Simulation summary

ordered HgS0.5Se0.5 (P-4m2), Vac_Hg⁰ defect, relative to the pure elements, supercell of 32 atoms | DFT-LDA | energy of formation 1.85 eV
Cu3TeS3Cl (Cm), Vac_S⁰ defect (site 2 of 2), biaxially strained by +0.5% in the (11-20) plane, supercell of 32 atoms, pure-element chemical potentials | r²SCAN (remark: doubtful: it includes the strain energy of another functional's geometry) | energy of formation 1.18 eV
InGa3Te2S2 (P3m1), Vac_Ga⁰ defect (site 2 of 3), relative to the pure elements, supercell of 32 atoms | PBE+D4 (remark: doubtful: it includes the strain energy of another functional's geometry) | energy of formation 2.24 eV
SiO2 (C2), neutral O vacancy (site 4 of 5), 36-atom cell, O-rich | SevenNet-l3i5 (machine-learned potential) | energy of formation 5.95 eV
ordered Si0.5Ge0.125Sn0.375 (R3m), Si_Ge⁰ defect, relative to the pure elements, supercell of 32 atoms | GGA-PBEsol | energy of formation 0.12 eV
ordered ZnSe0.5Te0.5 (R3m), Vac_Te⁰ defect, relative to the pure elements, supercell of 28 atoms | DFT-LDA (remark: doubtful: it includes the strain energy of another functional's geometry) | energy of formation 2.96 eV
marcasite-type ruthenium diphosphide (Pnnm), Vac_Ru⁰ defect, 24-atom supercell, P-rich conditions | r²SCAN | energy of formation 2.72 eV
ordered Ge1.5Si1.5N4 (P-6), Vac_N⁰ defect (next to 3 Ge), relative to the pure elements, supercell of 28 atoms | SevenNet-l3i5 (machine-learned potential) | energy of formation 1.67 eV